Calculated properties

compound  case  theory  remark  energy of the transition state less that on the clean surface, both relative to the gas [eV]
the reaction NH3* → NH2* + H* on Ru(10-15) precovered with 1.8 (EtCp) per nm²  1.69 nm² cell  r²SCAN+rVV10//rev-vdW-DF2  the same calculation in rev-vdW-DF2 missed its lab check on clean surfaces' barriers; the clean surface's cell may differ in width  0.37
N2H4* + Cl* → NH2NH* + HCl* on Mo(321) (7.2 Cl/nm² precoverage)  surface cell area 1.11 nm²  rev-vdW-DF2  this method missed its lab check on clean surfaces' barriers; the barrier may be too high, as the path starts above the reactants' lowest state; it binds differently on the clean surface; the clean surface's value is doubtful  0.55
the reaction Ir(EtCp)(chd)* + O* → Ir(cyclo[C(CHCH3)CHCHCHCH])(chd)* + OH* on Ir(111) precovered with 5.0 O per nm²  1.61 nm² cell, chd: 1,3-cyclohexadiene  RPBE//rev-vdW-DF2  the clean surface's cell may differ in width  0.29